Simulation summary

clean W(110) surface, C atom (in C6H17N3Si; bonded to 3 H and N; C-N 1.45 Å) of reacted SiH(NMe2)3 (split into C6H18N3Si (on W) and H (on W)), coverage 0.88 per nm² by PBEsol ΔSCF on r2SCAN+rVV10 geometries (remark: not checked against measurements; other products may be lower; the hole is probably overscreened in this small cell) -> C 1s binding energy shift with respect to C bound to 3 H and one N in gaseous tris(dimethylamino)silane after addition of the adsorbate-free substrate's work function -0.63 eV
hydroxyl-covered monoclinic HfO2(-111) with OH densities of 2.3 nm⁻² (terminal) and 2.3 nm⁻² (bridging), C atom (bonded to 3 H and In; one of 2 alike) of intact adsorbed InMe3, coverage 0.76 per nm² by r2SCAN ΔSCF on r2SCAN+rVV10 geometries (remark: not checked against measurements) -> C 1s core-level shift (CLS) referenced to C with 3 H and one In as bonded neighbors in the free TMIn molecule -0.64 eV, initial-state part of the C 1s shift (relative to C bonded to 3 H and In in gaseous InMe3) 0.35 eV, final-state (screening) part of the C 1s shift (relative to C bonded to 3 H and In in gaseous InMe3) -0.99 eV
clean Cu(111) surface, C atom (bonded to H, C and N; 4.3 Å above the adsorbate-free surface's top heavy atom) of intact adsorbed imidazole, coverage 1.14 per nm² by r2SCAN ΔSCF on r2SCAN+rVV10 geometries (remark: not checked against measurements; the hole is probably overscreened in this small cell; a charge-transfer final state, so the main line may lie higher) -> core-level C 1s binding-energy shift (relative to C bonded to H, C and N in gaseous imidazole, 1.37 and 1.37 Å from its heavy neighbours, after adding the adsorbate-free surface's work function) -0.15 eV, final-state (screening) part of the C 1s shift (relative to C bonded to H, C and N in gaseous imidazole, 1.37 and 1.37 Å from its heavy neighbours, after adding the adsorbate-free surface's work function) -2.22 eV
α-cristobalite SiO2(101) with 4.9 single silanols per nm², C atom (in C9H17HfN2O3; bonded to H, 2 C and Hf; one of 5 alike) of the adsorbed product of the step O-Hf(C5H5)(NMe2)2* + O3 → O-Hf(C5H5)(NMe2)(NMeCH2-OOOH)* (earlier: HfCp(NMe2)3 binds at O-H and loses NMe2 as HNMe2), coverage 0.61 per nm² by HSE06 ΔSCF on r2SCAN+rVV10 geometries (remark: not checked against measurements; the product may have lower forms) -> C 1s chemical shift ΔEb against C with H, 2 C and Hf neighbours in HfCp(NMe2)3 vapour 0.36 eV
clean Rh(111) surface, C atom (in C4H4S; bonded to H and 2 C, and to Rh of the surface; one of 2 alike) of reacted thiophene (rearranged), coverage 1.01 per nm² by PBEsol ΔSCF on r2SCAN+rVV10 geometries (remark: not checked against measurements; other products may be lower) -> core-level C 1s binding-energy shift (relative to C bonded to H and 2 C in gaseous thiophene, after adding the adsorbate-free surface's work function) -1.01 eV
bare Ru(0001), C atom (bonded to H and 2 C, and to Ru of the surface; one of 2 alike) of intact adsorbed Mo(C6H6)2, coverage 0.99 per nm² by r2SCAN ΔSCF on r2SCAN+rVV10 geometries (remark: not checked against measurements; partly dissociated, with a bond stretched by over 18%; at best metastable, as a reacted form is lower) -> core-level C 1s binding-energy shift (relative to C bonded to H, 2 C and Mo in gaseous Mo(C6H6)2, after adding the adsorbate-free surface's work function) -0.48 eV, initial-state part of the C 1s shift (relative to C bonded to H, 2 C and Mo in gaseous Mo(C6H6)2, after adding the adsorbate-free surface's work function) 2.01 eV, final-state (screening) part of the C 1s shift (relative to C bonded to H, 2 C and Mo in gaseous Mo(C6H6)2, after adding the adsorbate-free surface's work function) -2.49 eV
clean GaN(10-10) surface, C atom (in CH3In; bonded to 3 H and In) of reacted InMe3 (split into CH3In (on Ga and N), CH3 (on N) and CH3 (on Ga)), coverage 1.01 per nm² by PBEsol ΔSCF on r2SCAN+rVV10 geometries (remark: not checked against measurements; other products may be lower) -> C 1s core-level shift (CLS) referenced to C with 3 H and one In as bonded neighbors in the free TMIn molecule -0.41 eV
Ir(111), with a quarter layer of O in fcc hollows (2×2), C atom (in C4H12NSi; bonded to 3 H and Si; one of 2 alike) of reacted SiMe3(NMe2) (split into C4H12NSi (on Ir and O) and CH3 (on O)), coverage 0.98 per nm² by PBEsol ΔSCF on r2SCAN+rVV10 geometries (remark: not checked against measurements; other products may be lower; the hole is probably overscreened in this small cell) -> C 1s core-level shift vs. C bound to 3 H and Si in gas-phase DMATMS after adding the work function of the adsorbate-free surface 0.16 eV
β-Si3N4(0001) termination carrying 6.0 NH2 + 6.0 NH per nm², C atom (in C3H7Cl2Si; bonded to 2 H and 2 C) of the adsorbed product of the step N-H* + Si(nPr)Cl3 → N-Si(nPr)Cl2* + HCl, coverage 0.67 per nm² by r2SCAN ΔSCF on r2SCAN+rVV10 geometries (remark: not checked against measurements; the product may have lower forms) -> core-level C 1s binding-energy shift (relative to C bonded to 2 H and 2 C in gaseous Si(nPr)Cl3) -1.92 eV, initial-state part of the C 1s shift (relative to C bonded to 2 H and 2 C in gaseous Si(nPr)Cl3) -0.91 eV, final-state (screening) part of the C 1s shift (relative to C bonded to 2 H and 2 C in gaseous Si(nPr)Cl3) -1.01 eV
pristine (0001) facet of hexagonal-phase La2O3, C atom (in CH3O; bonded to 3 H and O, and to La of the surface) of reacted MeOH (split into CH3O (on La) and H (on La and O)), coverage 0.83 per nm² by HSE06 ΔSCF on r2SCAN+rVV10 geometries (remark: not checked against measurements; other products may be lower; a little less sure, as it converged slowly) -> C 1s XPS chemical shift from C bound to 3 H and one O in gaseous methanol -1.70 eV
SiO2 on the polar faces of 4H-SiC, C atom (bonded to 1 C at 1.66 Å and 3 Si at 1.92 to 1.93 Å; bonded to the added C; 5.8 Å into the 4H-SiC from the interface at the C face (000-1) of 4H-SiC) at C on Si's site (charge 0; 6.4 Å into the 4H-SiC from the interface at the C face (000-1) of 4H-SiC) in a stack by PBEsol ΔSCF on HSE06 geometries (remark: atoms' shifts narrowly missed their lab check; one small model of the interface) -> EB(C 1s, with defect) − EB(C 1s, same atom without defect) 0.64 eV, C 1s initial-state shift referenced to the same atom without the defect 0.76 eV, contribution of final-state screening to the carbon 1s XPS shift compared with the same atom without the defect -0.12 eV
clean TiN(100) surface, C atom (bonded to O, and to Ti of the surface) of intact adsorbed CO, coverage 0.86 per nm² by PBEsol ΔSCF on r2SCAN+rVV10 geometries (remark: not checked against measurements) -> C 1s binding energy shift relative to C bonded to O in gas-phase CO (work function of the adsorbate-free surface added) -7.72 eV